When Mg substituting for In in HfAu2In (Fm-3m) (1 in 8) is calculated with rev-vdW-DF2, the N(E) within ~0.4 eV of EF is 0.291 states/eV per atom.

When P substituting for S in MgZn3STe3 (Amm2) (1 in 4) is calculated with LDA, the calculated largest gap near EF is 0.699 eV and the calculated HOMO-LUMO energy gap ΔEHL is 0.000 eV.

We ran r2SCAN on substitutional Ti on the Sc site in ScTe2 (C2/m) (1 in 10) and found that its substitution energy E_sub is 1.30 eV.

When substitutional Bi on the Pd site in PdSiS3 (C2/m) (1 in 6) is calculated with r²SCAN+rVV10 (remark: doubtful), the total magnetic moment per cell is 1 μB and the maximum local spin moment is 0.489 μB.

We ran HISS on Co4RhNiAl6 (Imm2) and found that its net spin moment is 0.39 Bohr magnetons per atom.

We ran MACE-MPA-0 (machine-learned potential) on Au2HgO4 (I41/a) and found that its average volume per atom is 14.0 Å^3/atom.

We ran LDA+U on the (001) surface of perovskite InCrO3 (5.2 Å film) (remark: not the ground state) and found that its net spin moment is 0.60 Bohr magnetons per atom.

When the (110) surface of Hf2TaRu (P4/mmm) (4.5 Å film) is calculated with HSE06, the N(E) within ~0.2 eV of EF is 0.673 states/eV per atom.